Crystal	Symmetry	Method	Remark	Mixing enthalpy with respect to P63/m Si$_{3}$N$_{4}$ and P63/m Ge$_{3}$N$_{4}$ [meV per atom]
ordered Si$_{1.5}$Ge$_{1.5}$N$_{4}$	No. 6	HSE06	doubtful: it includes the strain energy of another functional's geometry	14.64
GeN$_{4}$Si$_{2}$	No. 11	PBEsol	-	6.820
SiGe5N8	Pm	PET-OMat-S (machine-learned potential)	-	10.07